First-principles data

We ran r2SCAN ΔSCF on r2SCAN+rVV10 geometries on a Ta atom (bonded to 5 F and H) of intact adsorbed TaF5 on hydrogen-passivated Si(111) surface with one H per outermost Si atom (adsorption density 0.87 nm⁻²) (remark: not checked against measurements; less sure for a transition metal in a compound) and found that its Ta 4f7/2 initial-state shift vs. Ta bound to 5 F in TaF5(g) is -0.71 eV.